## Al3Cu2Sc (space group P6/mmm)
r2SCAN-L results
calculated band-gap energy: 0.0 eV

## InCuMg2Ba (space group I4mm)
HSE results
calculated band-gap energy: 0.0 eV

## IrBaS2 (space group Cmcm)
r2SCAN+rVV10 results
calculated band-gap energy: 0.0 eV

## CaBaSeTe (space group P2_1/m)
GGA-PBEsol results
calculated band-gap energy: 1.3 eV